Formula; Space group; Functional; d ln μ/d ln V of the magnetic moment μ; Hydrostatic bulk modulus [GPa]
Co4MnS8; C2/m, monoclinic; DFT (r2SCAN); 1.65; 60.4
NbCrPt6; P4/mmm, tetragonal; DFT (r2SCAN); 0.29; 247
Ni4RhCu4; I4/mmm, tetragonal; DFT (r2SCAN); 2.65; 188
La2Y2Sn2O; I4/mmm, tetragonal; DFT (r2SCAN); 0.49; 69.3
Y2VPt3Si4; P-4m2, tetragonal; DFT (r2SCAN); 1.23; 154
Hf3Co8Ni; R3m; DFT (r2SCAN); 1.13; 180
Ti3VRh2; Cmmm, orthorhombic; DFT (r2SCAN); 4.28; 179
ZrMnCu4; F-43m, cubic; DFT (r2SCAN); 0.41; 139
Y2CoNi3Si4; P-4m2; DFT (r2SCAN); 2.36; 147
Zr6TiIn5; P2/m, monoclinic; DFT (r2SCAN); 1.18; 99.9
Ti3VAl2; P-3m1, trigonal; DFT (r2SCAN); 2.88; 116
Ti2TaSb; P4/mmm, tetragonal; DFT (r2SCAN); 7.23; 143
Fe13Ir3; P4/mmm, tetragonal; DFT (r2SCAN); 0.52; 204
Ir2VTe6; C2/m, monoclinic; DFT (r2SCAN); 1.02; 69.6
Ba2PdScO6; Fm-3m; DFT (r2SCAN); 0.17; 150
Ba2SrAlSi2; Ibam, orthorhombic; DFT (r2SCAN); 0.93; 27.1
Fe4Rh; I4/m; DFT (r2SCAN); 0.48; 191
TaCo3B2; Imma; DFT (r2SCAN); 4.99; 287
V5Cr4Rh; P4/mmm, tetragonal; DFT (r2SCAN); 5.69; 141
AgCr2S4; C2/m; DFT (r2SCAN); 0.39; 59.7
Fe7Co; Im-3m, cubic; DFT (r2SCAN); 0.36; 205
LaFeAs2; Pmma, orthorhombic; DFT (r2SCAN); 0.38; 84.0
Ni2Pd3Au; P4/mmm, tetragonal; DFT (r2SCAN); 0.41; 180
Y10In3Bi3; P-62m, hexagonal; DFT (r2SCAN); 2.52; 60.0